First-principles data

At the PET-OMAD-S (machine-learned potential) level, ZnIn<sub>4</sub>As<sub>4</sub>S (space group R3m, no. 160) (remark: without LO-TO splitting) shows a highest Γ-point phonon frequency of 298 cm⁻¹.
At the MACE-MPA-0 (machine-learned potential) level, Na<sub>2</sub>TeO<sub>4</sub> (space group Cmcm, no. 63) (remark: without LO-TO splitting) shows a highest Γ-point phonon frequency of 772 cm⁻¹.
According to MACE-MPA-0 (machine-learned potential), MoRuSi (space group P-6m2, no. 187) (remark: without LO-TO splitting) has a highest Γ-point phonon frequency of 331 cm⁻¹.
According to SevenNet-l3i5 (machine-learned potential), Au<sub>6</sub>In<sub>2</sub>Ge (space group C2/m, no. 12) (remark: without LO-TO splitting) has a highest Γ-point phonon frequency of 149 cm⁻¹.
At the PBEsol level, FeRhCo<sub>2</sub> (space group P4/mmm, no. 123) (remark: without LO-TO splitting) shows a highest Γ-point phonon frequency of 265 cm⁻¹.
According to PET-OMAD-S (machine-learned potential), Cd<sub>2</sub>Si (space group Fm-3m, no. 225) (remark: without LO-TO splitting) has a highest Γ-point phonon frequency of 180 cm⁻¹.
At the PET-OMat-S (machine-learned potential) level, CuAg<sub>5</sub>Sn<sub>2</sub> (space group Pm, no. 6) (remark: without LO-TO splitting) shows a highest Γ-point phonon frequency of 147 cm⁻¹.
According to rVV10, C<sub>14</sub>H<sub>14</sub>N<sub>4</sub>S<sub>4</sub> (space group P-1, no. 2) (remark: without LO-TO splitting) has a highest Γ-point phonon frequency of 3147 cm⁻¹.